* Cu2HfSe3 in P-1, #2, P incorporated on the Se sublattice (next to 3 Cu and 3 Hf), 1 out of 12: r²SCAN+rVV10 substitution energy 0.97 eV
* MgCN2 in P63/mmc, B substituting for C, 12.5% B: PBEsol0 calculated widest gap near the Fermi level 4.384 eV, calculated gap between filled and empty levels 0.000 eV, net spin moment of the cell 1 μB, largest spin moment on one atom 0.202 μB
* Y4PtGa3 in P1, #1, neutral Ga antisite on the Y site (next to 3 Ga and 4 Pt), 32 atoms per supercell, pure elements as reference: hybrid DFT (HSE06) (remark: doubtful: it includes the strain energy of another functional's geometry) formation energy 1.77 eV
* Sr2RuCuO6 in I4/m, #87: DFT (r2SCAN) (remark: doubtful: it relaxed to a cell whose proportions differ from the given one's by over 8%; without LO-TO splitting) highest zone-center phonon 668 cm-1
* BaRh6Ge4 in P-6m2, #187: DFT (r2SCAN) lattice constant a 7.247 Å, lattice constant c 3.897 Å
* MnPt5P in P4/mmm, #123, Au incorporated on the Pt sublattice (11-fold site), 1 out of 20: DFT (r2SCAN) density of states within about 0.4 eV of the Fermi level 0.357 states/eV per atom, spin polarisation near the Fermi level 21.73 %, largest spin moment on one atom 4.313 μB
* Hf2Sn3Se10 in C2/m, #12, freestanding sheet, 2 monolayers: r²SCAN+D3(BJ) calculated smallest direct gap 0.824 eV
* BiIn2SbTe6 in Pm, sheet, 1 layer: EV93 (remark: doubtful) electron affinity 4.10 eV
* MgHf4Se8 in R-3m, #166, W incorporated on the Hf sublattice (site 1 of 2), 1 out of 8: optPBE-vdW (remark: doubtful: it includes the strain energy of another functional's geometry) substitution energy 3.55 eV
* SiC in P3m1, #156, Ni incorporated on the Si sublattice (site 5 of 5), 1 out of 35: hybrid DFT (HSE06) (remark: doubtful: it includes the strain energy of another functional's geometry) substitution energy 4.70 eV
* In3Al3P2As4 in P3m1, #156, Si incorporated on the P sublattice (next to 4 Al), 1 out of 6: DD-RSH-CAM (remark: doubtful: the run may have ended in a false, metastable or unconverged electronic or spin state) calculated widest gap near the Fermi level 1.027 eV, net spin moment of the cell 0.000 μB, largest spin moment on one atom 0.000 μB
* BaSrPt in F-43m, #216, Pd incorporated on the Pt sublattice, 1 out of 8: GAM (remark: doubtful: this method may have relaxed the cell to another structure than the given one) substitution energy 0.37 eV
* CaLaCuTe3 in P2_1/m, #11, (010) slab, 6.4-Å-thick slab: HSE03 ionization potential 4.48 eV
* Fe2Co2Ge in R-3m: DFT (PBEsol) transverse speed of sound in a polycrystal 3.177 km/s, elastic Debye temperature 473.2 K
* Ta2WMoS8 in Imm2, #44, As incorporated on the S sublattice (site 4 of 4), 1 out of 16: DFT (LDA) density of states within about 0.4 eV of the Fermi level 0.499 states/eV per atom
* Cu2ZnGeTe4 in I-4, #82, In incorporated on the Ge sublattice, 1 out of 5: vdW-DF3-opt1 (remark: doubtful: it includes the strain energy of another functional's geometry) substitution energy -0.61 eV